Calculated properties

When orthorhombic Ag3AuF8 in C222 is calculated with r2SCAN, the ⟨q_Bader⟩(Ag) is 1.11 e, the ⟨q_Bader⟩(Au) is 1.54 e and the ⟨q_Bader⟩(F) is -0.61 e. We ran r2SCAN+rVV10 on tetragonal SrLa2InN in P4/mmm and found that its ⟨q_Bader⟩(Sr) is 1.28 e, its ⟨q_Bader⟩(La) is 1.34 e, its ⟨q_Bader⟩(In) is -2.09 e and its ⟨q_Bader⟩(N) is -1.87 e. We ran r2SCAN on orthorhombic Ru2GaB in Cmcm and found that its ⟨q_Bader⟩(Ru) is -0.21 e, its ⟨q_Bader⟩(Ga) is 0.55 e and its ⟨q_Bader⟩(B) is -0.12 e. When monoclinic TlBiSnTe3 in P21/m is calculated with r2SCAN+rVV10, the ⟨q_Bader⟩(Tl) is 0.47 e, the ⟨q_Bader⟩(Bi) is 0.82 e, the ⟨q_Bader⟩(Sn) is 0.50 e and the ⟨q_Bader⟩(Te) is -0.60 e. When La2PtO4 in I4/mmm is calculated with r2SCAN, the ⟨q_Bader⟩(La) is 2.11 e, the ⟨q_Bader⟩(Pt) is 0.82 e and the ⟨q_Bader⟩(O) is -1.26 e. When tetragonal ScCu2Ge2 in I4/mmm is calculated with r2SCAN, the ⟨q_Bader⟩(Sc) is 1.59 e, the ⟨q_Bader⟩(Cu) is -0.11 e and the ⟨q_Bader⟩(Ge) is -0.69 e. When Sr3Ru4Ge4 in I-43m is calculated with r2SCAN, the ⟨q_Bader⟩(Sr) is 1.36 e, the ⟨q_Bader⟩(Ru) is -0.61 e and the ⟨q_Bader⟩(Ge) is -0.41 e. We ran r2SCAN on tetragonal PdAu5Bi4 in I4 and found that its ⟨q_Bader⟩(Pd) is -0.22 e, its ⟨q_Bader⟩(Au) is -0.45 e and its ⟨q_Bader⟩(Bi) is 0.61 e. We ran r2SCAN on monoclinic CrMn2Ru3 in C2/c and found that its ⟨q_Bader⟩(Cr) is 0.70 e, its ⟨q_Bader⟩(Mn) is 0.54 e and its ⟨q_Bader⟩(Ru) is -0.59 e. When orthorhombic Y6Ru2Al in Immm is calculated with r2SCAN, the ⟨q_Bader⟩(Y) is 1.18 e, the ⟨q_Bader⟩(Ru) is -2.53 e and the ⟨q_Bader⟩(Al) is -2.06 e. When tetragonal Ca2Ir5InSi2 in P4/mbm is calculated with r2SCAN, the ⟨q_Bader⟩(Ca) is 1.38 e, the ⟨q_Bader⟩(Ir) is -1.24 e, the ⟨q_Bader⟩(In) is 0.66 e and the ⟨q_Bader⟩(Si) is 1.38 e. We ran r2SCAN+U on rhombohedral La2CoGaO6 in R-3 and found that its ⟨q_Bader⟩(La) is 2.15 e, its ⟨q_Bader⟩(Co) is 1.52 e, its ⟨q_Bader⟩(Ga) is 2.01 e and its ⟨q_Bader⟩(O) is -1.31 e. We ran r2SCAN+rVV10 on Al4SnSe7 in Pmn21 and found that its ⟨q_Bader⟩(Al) is 2.22 e, its ⟨q_Bader⟩(Sn) is 0.97 e and its ⟨q_Bader⟩(Se) is -1.41 e. We ran r2SCAN on cubic LiZnN in F-43m and found that its ⟨q_Bader⟩(Li) is 0.86 e, its ⟨q_Bader⟩(Zn) is 0.90 e and its ⟨q_Bader⟩(N) is -1.76 e. We ran r2SCAN on monoclinic CsKSnO3 in C2/c and found that its ⟨q_Bader⟩(Cs) is 0.84 e, its ⟨q_Bader⟩(K) is 0.84 e, its ⟨q_Bader⟩(Sn) is 2.37 e and its ⟨q_Bader⟩(O) is -1.35 e. When Cs2CdF4 in I4/mmm is calculated with r2SCAN, the ⟨q_Bader⟩(Cs) is 0.91 e, the ⟨q_Bader⟩(Cd) is 1.47 e and the ⟨q_Bader⟩(F) is -0.82 e. When tetragonal Cu2AgAu2 in P4/mbm is calculated with r2SCAN, the ⟨q_Bader⟩(Cu) is 0.29 e, the ⟨q_Bader⟩(Ag) is 0.22 e and the ⟨q_Bader⟩(Au) is -0.40 e. When triclinic C24H38N4NiO4P2S4 in P-1 is calculated with r2SCAN+rVV10, the ⟨q_Bader⟩(N) is -1.07 e, the ⟨q_Bader⟩(H) is 0.04 e, the ⟨q_Bader⟩(Ni) is 1.02 e, the ⟨q_Bader⟩(C) is 0.21 e, the ⟨q_Bader⟩(P) is 2.88 e and the ⟨q_Bader⟩(O) is -1.36 e. When PdSn4Se3 in Pm is calculated with r2SCAN+rVV10, the ⟨q_Bader⟩(Pd) is -0.64 e, the ⟨q_Bader⟩(Sn) is 0.82 e and the ⟨q_Bader⟩(Se) is -0.89 e. When CaPt2Sn4 in Pnma is calculated with r2SCAN, the ⟨q_Bader⟩(Ca) is 1.38 e, the ⟨q_Bader⟩(Pt) is -1.38 e and the ⟨q_Bader⟩(Sn) is 0.35 e. When monoclinic Bi2FeSnO6 in P21/c is calculated with r2SCAN+U, the ⟨q_Bader⟩(Bi) is 1.94 e, the ⟨q_Bader⟩(Fe) is 1.48 e, the ⟨q_Bader⟩(Sn) is 2.52 e and the ⟨q_Bader⟩(O) is -1.31 e. We ran r2SCAN+rVV10 on monoclinic Rb4HgS3 in Cc and found that its ⟨q_Bader⟩(Rb) is 0.79 e, its ⟨q_Bader⟩(Hg) is 0.37 e and its ⟨q_Bader⟩(S) is -1.18 e. When monoclinic RbCoZrS3 in P21/m is calculated with r2SCAN, the ⟨q_Bader⟩(Rb) is 0.83 e, the ⟨q_Bader⟩(Co) is 0.57 e, the ⟨q_Bader⟩(Zr) is 2.11 e and the ⟨q_Bader⟩(S) is -1.17 e. We ran r2SCAN on monoclinic Ca8Pd2Sn in C2/m and found that its ⟨q_Bader⟩(Ca) is 1.16 e, its ⟨q_Bader⟩(Pd) is -3.26 e and its ⟨q_Bader⟩(Sn) is -2.80 e.